Computed values

Calculations on gaseous MoCl(PMe3)2 (name: chlorobis(trimethylphosphine)molybdenum) with PBE0-D3(BJ)//ωB97X-D3(BJ) yield an electronic energy of the sextet relative to the quartet of 0.23 eV and an electronic energy of the doublet relative to the quartet of 0.57 eV.

With PBE0-D3(BJ)//ωB97X-D3(BJ), we obtain for gaseous Mo(CO)⁻ (quartet, anion of: carbonylmolybdenum) (remark: a ground state's spin is unsure) an electronic energy of the sextet relative to the quartet of 0.07 eV and an electronic energy of the doublet relative to the quartet of 0.32 eV.

With PBE0-D3(BJ)//ωB97X-D3(BJ), we obtain for gaseous ReH3⁺ (quartet, cation of: rhenium trihydride) an electronic energy of the sextet relative to the quartet of 0.18 eV.

Calculations on gaseous RuClBr3⁻ (quartet, anion of: tribromochlororuthenium) with B2GP-PLYP-D3(BJ)//ωB97X-D3(BJ) (remark: a ground state's spin is unsure) yield an electronic energy of the sextet relative to the quartet of 0.06 eV and an electronic energy of the doublet relative to the quartet of 0.29 eV.

With ωB97M-V//ωB97X-D3(BJ), we obtain for gaseous RuCl(OH)⁺ (quartet, cation of: chloro(hydroxo)ruthenium) an electronic energy of the sextet relative to the quartet of 0.41 eV.

With r2SCAN-D4//ωB97X-D3(BJ), we obtain for gaseous RuF2⁺ (quartet, cation of: ruthenium difluoride) an electronic energy of the sextet relative to the quartet of 0.10 eV.

Calculations on gaseous RuClBr⁺ (quartet, cation of: bromochlororuthenium) with r2SCAN-D4//ωB97X-D3(BJ) yield an electronic energy of the sextet relative to the quartet of 0.00 eV.

Calculations on gaseous OsI4⁻ (quartet, anion of: osmium tetraiodide) with PBE0-D3(BJ)//ωB97X-D3(BJ) yield an electronic energy of the sextet relative to the quartet of 0.11 eV and an electronic energy of the doublet relative to the quartet of 0.25 eV.

With ωB97M-V//ωB97X-D3(BJ), we obtain for gaseous W(CO)(NH3)⁻ (quartet, anion of: ammine(carbonyl)tungsten) (remark: spin-contaminated) an electronic energy of the sextet relative to the quartet of 0.33 eV.

Calculations on gaseous CoOF⁺ (quartet, cation of: fluorooxocobalt) with B2GP-PLYP-D3(BJ)//ωB97X-D3(BJ) (remark: a ground state's spin is unsure) yield an electronic energy of the sextet relative to the quartet of 0.12 eV.

With r2SCAN-D4//ωB97X-D3(BJ), we obtain for gaseous CoOBr2 (name: dibromooxocobalt) an electronic energy of the sextet relative to the quartet of 0.75 eV.

Calculations on gaseous Mo(C2H4)⁻ (quartet, anion of: (ethylene)molybdenum) with r2SCAN-D4//ωB97X-D3(BJ) (remark: a ground state's spin is unsure) yield an electronic energy of the sextet relative to the quartet of -0.06 eV.